formula; space group; system; method; result
AlPd4; I4/m; (231) slab; r2SCAN; E_surf 1.6 J m-2
PtBeBr6; Ibam; (310) slab; r2SCAN; E_surf 0.0 J m-2
Ti6Ba4O13N; I4/mmm; -; r2SCAN; formation enthalpy -3.2 eV/atom
Co4AsP3; P2_1/m; -; r2SCAN; net magnetization 0.2 μB per atom
Cu3Au-type SnPt3; -; (110) slab; PBEsol; E_surf 1.8 J m-2
Re3MoHfPa; P6_3mc; -; r2SCAN; volume 18 Å3/atom
Ir3Pt5P3; R3m; (11-23) surface; r2SCAN; E_surf 1.6 J m-2
CsPt2Sn; Pmmn; -; r2SCAN; formation enthalpy -0.4 eV/atom
Be2VC2; P-3m1; hydrogen interstitial (H(i)); r2SCAN; "H binding energy (one added atom) -1.37 eV; lattice volume expansion due to a single hydrogen interstitial 4.4 Å3; ΔM_tot of the cell on adding one H atom 0.05 μ_B"
Al2W; Immm; -; r2SCAN; formation enthalpy -0.1 eV/atom
InKO2; P6_3/mmc; -; r2SCAN; compression modulus 100 GPa
InPt4Ac; F-43m; -; r2SCAN; "ρ 15.78 g/cc; decomposition energy ΔE_d (compound minus competing phases) 38 meV/atom; atomization energy per atom 5.62 eV/atom; density of states at the Fermi level 0.46 per eV per atom"
NdSbSiO6; P312; -; r2SCAN; "ρ 5.85 g/cc; decomposition energy ΔE_d (compound minus competing phases) 46 meV/atom"
Sc2BaSe4; Pmmn; -; r2SCAN; compression modulus 45 GPa
Nb2SnInS4; P3m1; -; r2SCAN; net magnetization 0.0 μB per atom
Ba8Ru7O24; P-3m1; -; r2SCAN; "highest magnetic moment on any atom 1.32 μ_B; saturation magnetization 0.00 T; ferromagnetic stabilization energy relative to the lowest competing magnetic order -97.2 meV per magnetic atom"
CaNaAsO4; Cmcm; -; r2SCAN+rVV10; "elastic shear modulus 39 GPa; Young modulus 102 GPa"
MgInAlS4; P4122; -; r2SCAN+rVV10; "ρ 3.43 g/cc; decomposition energy ΔE_d (compound minus competing phases) 15 meV/atom; atomization energy per atom 4.14 eV/atom"
IrSrBa2O6; C2/m; -; r2SCAN; net magnetization 0.0 μB per atom
VInHg4Rb8Si2Te16; P-42m; -; HSE06; computed band gap E_g 1.2 eV
NaLi3Mo6Se8; P1; -; r2SCAN; formation enthalpy -0.9 eV/atom
AlLu2Tl3Cl18; P2_12_12; -; r2SCAN; "ρ 3.66 g/cc; decomposition energy ΔE_d (compound minus competing phases) 21 meV/atom; atomization energy per atom 3.31 eV/atom"
Hf9Al2Hg2N6; P-3m1; -; r2SCAN; "elastic shear modulus 102 GPa; Young modulus 258 GPa"
Al3GaZr2; P6_3/mmc; -; r2SCAN; compression modulus 121 GPa